Within HSE06-D3(BJ)//r²SCAN+rVV10 with a CCSD(T) cluster correction, the etch step (*O)2Si(OH)2 + H2O(g) → (*O)Si(OH)3 + *OH (H2O breaking the Si-O back bond; once the site has reacted with 1 H2O) on α-cristobalite SiO$_{2}$(101) with 4.9 NH$_{2}$ per nm² (lateral cell size: 1.63 nm²) (remark: not checked against measurements; the surface is metastable, as it has a lower form) is found to have a pre-reaction adsorption energy (negative = favorable) of -0.47 eV and an energy of the product state with respect to the non-interacting reactants of 0.16 eV.

Within transition-state theory on HSE06-D3(BJ)//r²SCAN+rVV10, the reaction O-H* + O-SiH2(NEt2)* → (O)2SiH2* + HNEt2 (later ligand exchange; following O-H* + SiH2(NEt2)2 → O-SiH2(NEt2)* + HNEt2; the grafted Si is bonded to one O of the surface) on hydroxylated monoclinic-phase HfO$_{2}$(001) at 7.6 bridging OH per nm² (computational cell spanning 1.06 nm^2) (remark: r2SCAN+rVV10 missed its lab check on barriers) is found to have a common logarithm of the barrier-crossing rate coefficient in s⁻¹ at 100 °C of -0.1, a common logarithm of the barrier-crossing rate coefficient in s⁻¹ at 200 °C of 2.5, a common logarithm of the barrier-crossing rate coefficient in s⁻¹ at 300 °C of 4.3 and a common logarithm of the barrier-crossing rate coefficient in s⁻¹ at 400 °C of 5.5.

CH$_{3}$C(CH$_{3}$)NH on the mixed hafnium/nitrogen-terminated HfN (100) surface was studied in optB88-vdW//rev-vdW-DF2 (remark: the same calculation in rev-vdW-DF2 missed its lab check on binding energies), where its Gibbs adsorption energy within the harmonic approximation at 200 °C and 10 Pa equals -0.67 eV, its Gibbs adsorption energy within the harmonic approximation at 300 °C and 10 Pa equals -0.39 eV and its Gibbs adsorption energy within the harmonic approximation at 400 °C and 10 Pa equals -0.12 eV.

Within HISS, a nearest-neighbor Be$_{Ga}$–Sc$_{Ga}$ pair in hexagonal GaN (overall spin moment 1 μB when the defect charge is 0, 0 μB when it is -1) (remark: such values missed their lab check) is found to have a classical (Franck-Condon) emission energy for radiative electron capture at charge 0 of 1.91 eV and an E$_{opt}$ (vertical), hole photoionization to the valence band from charge 0 of 2.15 eV.

Within PBE0-D3(BJ)//ωB97X-D3(BJ), gaseous MnCp(CO)(SMe2) (name: carbonyl(cyclopentadienyl)(dimethyl sulfide)manganese) (remark: not checked against measurements) is found to have a VIE of 5.95 eV.

Within rev-vdW-DF2, the elementary reaction Ti(CH$_{3}$)Cl$_{3}$* → Ti(CH$_{3}$)Cl$_{2}$* + Cl* on the Si-terminated (111) surface of C54-phase TiSi$_{2}$ at a preadsorbed I coverage of 5.9 nm⁻² (periodic surface cell of 1.36 square nanometres) (remark: this method missed its lab check on clean surfaces' barriers; the layer has a lower arrangement that the search missed; any barrier to entering the layer is left out) is found to have an apparent activation barrier, referenced to the gas-phase reactant of -0.08 eV.

Within PBE0-D3(BJ) on r²SCAN+rVV10 geometries, the reaction Nb-O + H2 → Nb-H + H-O of one molecule with one Nb-O bond in amorphous Nb2O5 (lowest found in a search over such bonds) (remark: barely checked against measurements; a learned potential made the glass; probably about 0.2 eV too low, to judge by coupled cluster on molecules; the search is unsure in glasses with a metal; reducing the cations instead may be far more favourable; the attacked bond doesn't fully break) is found to have an energy of the activated complex relative to the free gas and the bare glass of 0.66 eV.

Within DFT (PBEsol), F atom adsorption on the (111) surface of Co [Fm$\bar{3}$m] (step-bound F* with 2 Co of the edge row in its first shell, 1 F* per 7.3 Å of close-packed B step (triangular microfacet), unreconstructed vicinal (332), 11.3 Å terraces) (remark: not checked against measurements) is found to have an E − E(most stable terrace site) of -0.53 eV.

Within HSE06-D3(BJ)//r²SCAN+rVV10, the etch step (*N)3Si(NH2) + HF(g) + H2O(g) → (*N)2SiF(NH2) + *NH + H2O(g) (HF breaking the Si-N back bond, with H2O as the proton's relay) on (10$\bar{1}$0) face of beta-Si$_{3}$N$_{4}$ carrying 4.5 NH$_{2}$ and 4.5 NH groups per square nanometer (lateral cell size: 1.32 nm²) is found to have a calculated initial thin-slab band gap including surface states of 4.68 eV, a pre-reaction highest occupied energy level of the slab with respect to vacuum of -5.51 eV, a lowest unoccupied level of the slab relative to the vacuum level before reaction of -0.84 eV, a calculated gap between the highest occupied and lowest unoccupied levels of the thin slab, surface states included, after the step and loss of any gaseous product of 4.84 eV, an E$_{HOMO}$ of the reacted slab (E$_{vac}$ = 0, any gas product removed) of -5.66 eV and an E$_{LUMO}$ − E$_{vac}$ of the slab (after the step, any gaseous product desorbed) of -0.82 eV.

Within HSE06-D3(BJ)//r²SCAN+rVV10 with a CCSD(T) cluster correction, the etch step (*Ge)SiH3 + HCl(g) → *GeH + SiH3Cl(g) (HCl breaking the last Si-Ge back bond) on (111)-oriented germanium in which every top surface atom carries one H atom (lateral cell size: 1.25 nm²) (remark: r2SCAN+rVV10 missed its lab check on barriers) is found to have an energy barrier from the adsorbed reactants to the transition state of 1.66 eV, a barrier height relative to the separated reactants of 1.48 eV, an energy barrier for the back reaction from the adsorbed product complex of 2.13 eV and a ΔE$_{overall}$ (maximum of later-state minus earlier-state energy, incl. desorption) of 1.66 eV.

A freestanding nanowire (growth direction [110], diameter 0.6 nm) of TaC [Fm$\bar{3}$m] (Ta$_{4}$C$_{4}$ per period, 8 atoms in total) was studied in RPBE on rescaled r²SCAN geometries (remark: not checked against measurements), where its energy per atom relative to the bulk crystal at 0 K equals 1.342 eV per atom and its excess energy per unit nominal surface area at 0 K equals 2.85 J/m2.

the step CHCHC* → CHC* + CH* on the tetragonal polymorph of MoSi$_{2}$, (110) facet, Mo/Si-terminated was studied in harmonic transition-state theory on RPBE//rev-vdW-DF2, where its decadic logarithm of the forward rate coefficient in s⁻¹ at 200 °C equals -7.1, its decadic logarithm of the forward rate coefficient in s⁻¹ at 300 °C equals -3.5, its decadic logarithm of the forward rate coefficient in s⁻¹ at 400 °C equals -0.9 and its log10 of the reverse rate constant in s⁻¹ at 300 °C, per site at unit coverages equals -2.6.

one Ti adatom on Si(111):F (one F on each surface Si) was studied in DFT (PBEsol) (remark: the same calculation in r2SCAN+rVV10 missed its lab check on barriers; the adatom is metastable, as it's lower once it enters or rearranges the surface; it may sink or react before it hops; an idealized termination), where its hopping diffusion barrier E$_{hop}$ along the lowest-barrier direction equals 0.549 eV.

Cleavage along the (10$\bar{1}$0) plane of Y [P6$_{3}$/mmc] (split where the atomic layer spacing is 2.13 Å) was studied in DFT (r2SCAN) (remark: a lower, probably false magnetic state was set aside), where its rigid-body separation energy E$_{sep}$ at a crack opening of 1.4 Å equals 1.002 J/m2, its rigid-body separation energy E$_{sep}$ at a crack opening of 1.9 Å equals 1.384 J/m2, its rigid-body separation energy E$_{sep}$ at a crack opening of 2.6 Å equals 1.754 J/m2, its rigid-body separation energy E$_{sep}$ at a crack opening of 3.6 Å equals 2.014 J/m2 and its rigid separation energy in the large-separation limit equals 2.151 J/m2.

Within RPBE//rev-vdW-DF2, the reaction IrF6* + Al* → IrF5* + AlF* on Al/Ir-terminated IrAl(110) precovered with 3.9 Al per nm² (periodic surface cell of 1.02 square nanometres) (remark: an adsorbed state may be short-lived; it may split as it lands; the saddle is mainly another motion than the bond's breaking; further bonds break past the saddle) is found to have an activation barrier from reactants adsorbed at infinite separation of 0.36 eV.

an N dangling bond (backed by two Al and one Ga) with Se in place of the N near the interface of Si3N4 on the polar faces of Al0.25Ga0.75N (1.0 Å into the Al0.25Ga0.75N from interface 2, the N face, (000-1), of Al0.25Ga0.75N against Si3N4) was studied in TASK (remark: one site in one model; the carrier is trapped on other atoms nearby; its depth differs with its charge; the same calculation in HSE06 missed its lab check), where its trap energy E$_{T}$ − E$_{V}$ for the +2/+1 transition, with respect to the Al$_{0.25}$Ga$_{0.75}$N valence band equals 0.24 eV.